Computed values

According to optB88-vdW//rev-vdW-DF2, Mo(C₆H₆)(CO)₃* on Mo(110) (remark: the same calculation in rev-vdW-DF2 missed its lab check) has an Ead (negative = bound) of -5.06 eV and a formation energy w.r.t. Mo(s) + CH₄(g) + H₂O(g) + H₂(g) of 6.84 eV.
According to transition-state theory on HSE06-D3(BJ)//r²SCAN+rVV10, the reaction [C4H9S]* + Ru(EtCp)2 → EtCp* + [C4H9S]Ru(EtCp) (Ru(EtCp)2 = bis(ethylcyclopentadienyl)ruthenium) at a full inhibitor layer of butanethiol (bound by BuSH + OH* → C4H9S* + H2O; 5.6 per nm²), less one molecule per cell, on native copper oxide modeled as Cu₂O(100) with 5.6 bridging OH nm⁻² (1.43 nm² slab cell, gas phase at 10 Pa) (remark: not checked against measurements; a structure isn't fully relaxed; a surface atom is drawn up, over an unknown barrier; from a constrained structure, not a true saddle; the final products' energy is unknown; with estimated vibrations) has a log10 of the site-normalised net rate (s⁻¹) at 150 °C, parallel reactions not considered of -53.4, a log10 of the site-normalised net rate (s⁻¹) at 250 °C, parallel reactions not considered of -43.3 and a log10 of the site-normalised net rate (s⁻¹) at 350 °C, parallel reactions not considered of -36.3.
According to r²SCAN+rVV10//rev-vdW-DF2, the reaction Ru(cod)(CO)3(g) + 2 CH3OH(g) → Ru(s) + 4 C2H4(g) + 2 HCHO(g) + 3 CO(g) (cod: 1,5-cyclooctadiene) (remark: this method missed its lab check, putting depositions too far uphill) has an electronic energy change of the reaction, ΔE of 6.68 eV, a ΔG at 200 °C with each gas at 1 bar of 1.42 eV, a ΔG at 300 °C with each gas at 1 bar of 0.46 eV and a ΔG at 400 °C with each gas at 1 bar of -0.49 eV.
At the transition-state theory on r²SCAN+rVV10 level, (cyclopentadienyl)tris(dimethylamido)hafnium adsorbed on a full inhibitor layer of pyrrole (bound by pyrrole + OH* → C4H4N* + H2O; 3.3 per nm²), less one molecule per cell, on amorphous HfO₂ with 6.7 OH/nm² (1.19 nm² slab cell, gas phase at 10 Pa) (remark: not checked against measurements; one patch of a glass that a learned potential made; with estimated vibrations) shows a log10 of the equilibrium fractional coverage by the intact molecule at 250 °C, ignoring reactions of -2.8.
At the r²SCAN level, an O atom (bonded to 5 Zn; 2.52 Å from the defect) at interstitial H (charge -1; as H on metal; nearest metals Zn at 1.7 Å, Zn at 1.9 Å, Zn at 2.1 Å, Ga at 2.7 Å and Zn at 2.7 Å) in a-InGaZnO₄ at a low density of 5.53 g/cm³ (remark: not checked against measurements; a learned potential made the glass; usually not the lowest form at this charge; without the cell's charged background, about 0.2 eV higher per unit of positive charge; with the core hole its sign may differ) shows an O 1s BE shift (initial state only) vs. mean O BE of the defect-free film of 0.08 eV and an O 1s BE shift (initial state only, same atom, defective minus pristine) of -0.31 eV.
According to ωB97M-V//ωB97X-D3(BJ), the appearance of Cl⁺ from gaseous SiClBr₃ under electron impact (co-products: SiBr₃ + 2 e⁻) (remark: not checked against measurements) has a reaction threshold energy from thermochemistry at 0 K of 17.55 eV.
At the ωB97X-D3(BJ) level, an intermediate of the gas-phase ligand exchange MoO2Cl2 + AlH3 → MoH(O)2Cl + AlH2Cl (singlet, with both the old and the new bonds) shows an entropy relative to the separated reactants at 298 K and 1 bar of -144.8 J/(mol K), a Mo–Al distance for the extra bond between the two reactants of 3.07 Å, a Mayer bond order (MBO) of the additional Mo–Al bond linking the reactants of 0.22 and a Σq_Hirshfeld (atoms of reactant 1) of 0.00 e.
According to r²SCAN+rVV10, GaN, layered hexagonal, buckling suppressed by constraint, cation-site dopants Mg (8.33%) and Si (8.33%) (no applied stress, one SQS realization with cell contents Ga₄₀Mg₄Si₄N₄₈) has an effective coordination of Ga atoms of 3.7, a mean interatomic distance from Ga to its bonded neighbors of 1.952 Å, an effective coordination of Mg atoms of 4.1, a mean interatomic distance from Mg to its bonded neighbors of 2.055 Å, an effective coordination of Si atoms of 4.0 and a mean interatomic distance from Si to its bonded neighbors of 1.818 Å.
According to r²SCAN with HSE06 band edges, Na_Li in ferroelectric lithium niobate (R3c, #161) (using elemental reference phases for the atomic chemical potentials) (remark: not checked against measurements) has a defect formation energy at mid-gap of 0.72 eV and a lowest-formation-energy charge state at midgap of 0.00 e.
At the r²SCAN level, Au migration by the interstitial mechanism in α-quartz SiO2 (P3221) (path: the lowest for long-range travel along one line, charge +1) (remark: a rival form or path lies close; not checked against measurements) shows an energy barrier to migration with the cell volume changed hydrostatically by -1.5% of 0.247 eV, an energy barrier to migration with the cell volume changed hydrostatically by +1.5% of 0.207 eV, an activation energy for migration under -2% biaxial strain in the (001) plane of 0.285 eV, an activation energy for migration under +2% biaxial strain in the (001) plane of 0.175 eV, a migration energy at -1% strain under uniaxial stress along [100], most favorable orientation of 0.215 eV and a migration energy at +1% strain under uniaxial stress along [100], most favorable orientation of 0.188 eV.
At the CCSD(T)//ωB97X-D3(BJ) level, the gas-phase electron-impact dissociative ionization e + SiH₂FBr → SiHFBr⁺ + H + 2e (remark: not checked against measurements) shows a reaction threshold energy from thermochemistry at 0 K of 11.86 eV.
According to r²SCAN-D4//PBE0-D3(BJ), the gas-phase reaction PH3 → PH2 + H has a molar reaction enthalpy at 298 K of 332.3 kJ/mol.
At the r²SCAN+rVV10 on rescaled rev-vdW-DF2 geometries level, substitutional B at the Ta site 4.0 Å below the Al-terminated Al₃Ta(110) surface (B moves off-site on relaxation) (remark: the same calculation in rev-vdW-DF2 missed its lab check on pure metals) shows an E_form(B_Ta) with respect to BH₃(g) − 3/2 H₂(g) and solid Ta of 2.60 eV.
According to ωB97M-V//ωB97X-D3(BJ), the gas-phase dissociative ionization e⁻ + HfCp(OMe) → Hf(OMe)⁺ + Cp + 2 e⁻ (remark: not checked against measurements; spin-contaminated) has a reaction threshold energy from thermochemistry at 0 K of 10.42 eV.
According to r²SCAN with HSE06 band edges, Zr_B in zinc-blende boron phosphide (F-43m, #216) (remark: less sure for a partly filled d or f shell; this method missed its lab check) has a trap level Et − Ev (+/0) of 1.72 eV and a trap depth Ec − Et (+/0) of 0.24 eV.
According to transition-state theory on RPBE with r²SCAN+rVV10's prefactor, a single Na atom adsorbed on Cu(100) (remark: the same calculation in r2SCAN+rVV10 missed its lab check on barriers; only a scale, as the barrier is under 3 kT) has a rate constant k_hop(100 °C) per path, easiest direction of 1.4e+11 s⁻¹, a rate constant k_hop(250 °C) per path, easiest direction of 2.9e+11 s⁻¹ and a rate constant k_hop(400 °C) per path, easiest direction of 4.4e+11 s⁻¹.
According to harmonic transition-state theory on rev-vdW-DF2, the reaction Ru(Me-amd)2(CO)2* → Ru(CH3NC(CH3)NCH2)(Me-amd)(CO)2* + H* on Al-terminated RuAl(100) (Me-amd: N,N'-dimethylacetamidinate) (remark: this method missed its lab check on barriers) has a log₁₀ of the forward rate constant kf (s⁻¹) at 200 °C of -2.5, a log₁₀ of the forward rate constant kf (s⁻¹) at 300 °C of 0.2, a log₁₀ of the forward rate constant kf (s⁻¹) at 400 °C of 2.1, a lg(k_rev/s⁻¹) at 300 °C, site-normalised, unit coverages of -15.3 and a log10 of the reaction probability per incident gas molecule at 300 °C of -3.0.
According to r²SCAN+rVV10, the reaction H* + H* → H2(g) (recombinative desorption; both atoms leave one Ge atom) with both atoms from the first of two neighbouring top atoms that aren't dimerised (GeH-H and SnH-H) on H-terminated Ge(001)-(2×1) (A = 2.56 nm² per surface cell) (remark: not checked against measurements) has a ΔE to the non-interacting products (reaction energy) of 0.68 eV and a surface reaction energy excluding product desorption of 0.90 eV.
At the r²SCAN+rVV10 level, a 3-layer stack of BN in Ab Bc Ab stacking (bottom-up stacking notation, uppercase anions) (remark: not checked against measurements) shows an energy of the valence band top at K measured from the vacuum level above of -6.085 eV, a layer-projected weight of the valence band maximum (VBM) on layer 1 from the bottom of 50 %, a layer-projected weight of the valence band maximum (VBM) on layer 2 from the bottom of 0.00 %, a layer-projected weight of the valence band maximum (VBM) on layer 3 from the bottom of 50 %, an EC(M) − E_vac,top of -1.108 eV and a layer-resolved CBM weight (layer 1, numbered bottom to top) of 17 %.
According to RPBE, Ta(110) under 1.5% of biaxial tension has a WF of 4.60 eV.
At the r²SCAN level, diffusion of the interstitial C along the (112)[1-10] symmetric tilt grain boundary in C11b WSi2 (remark: not checked against measurements) shows a [1-10] migration barrier of 1.51 eV, a [11-1] migration barrier of 1.41 eV, a minimum migration barrier over directions, relative to the bulk value of 0.53 eV and a migration barrier in the easiest direction minus the bulk's, plus the segregation energy of -1.76 eV.
At the r²SCAN (VASP) level, Li2Pt (P6/mmm) (remark: not checked against measurements; the lattice has imaginary phonons at 295 K in one or more functionals) shows an areal ballistic conductance for transport normal to the (0001) plane of 0.872 ×10¹⁵ S/m², an areal ballistic conductance for transport normal to the (10-10) plane of 0.324 ×10¹⁵ S/m², an areal ballistic conductance for transport normal to the (11-20) plane of 0.317 ×10¹⁵ S/m², an areal ballistic conductance for transport normal to the (10-11) plane of 0.725 ×10¹⁵ S/m² and a ballistic conductance per area, mean over all planes of 0.563 ×10¹⁵ S/m².
According to r²SCAN ΔSCF on r²SCAN+rVV10 geometries, a surface Al atom (bonded to F and 3 O; 1.6 Å below the adsorbate-free surface's top heavy atom) beside intact adsorbed HCl on amorphous Al2O3 with 7.2 F per nm² (coverage 0.90 per nm²) (remark: its lab check passed, but had no case like this; one small patch, and a learned potential made the glass; the surface is metastable, as it has a lower form; its calibration, in a metal, may not carry over; a bond of the surface opens) has an Al 2p3/2 binding energy (referenced to the vacuum level of the adsorbate-free surface, calibrated to one measured line) of 81.02 eV.
At the ωB97M-V/SMD//B3LYP-D4 level, the intermediate in the aqueous cleavage of the Si-O bond of SiH2(OSiH3)-OSiH3 (a cluster model of hydrogen silsesquioxane) by acid hydrolysis with H3O⁺ (3 further explicit waters, etchant at 1 mol/L, associative path; at this point: adduct) shows a Wiberg bond order (WBO) of the silicon–oxygen bond to the leaving group of 0.35, an IAO atomic charge at the Si centre of 1.34 e and an IAO-derived partial atomic charge on the O being displaced of -0.85 e.